First-principles data

The (150) surface of Mo3N2 (Immm) was studied in r2SCAN+rVV10, where its work function equals 3.94 eV.
A (211) slab of cubic Sc₄Ir₇Ge₆ (Im3̄m) was studied in r²SCAN, where its work function equals 4.25 eV.